With r2SCAN, we obtain for tetragonal TcCo$_5$Ga$_2$ in I4/mmm a bulk modulus B of 193 GPa. Calculations on LaNiBN in P4/nmm with r2SCAN yield a heat of formation of -1.04 eV/atom.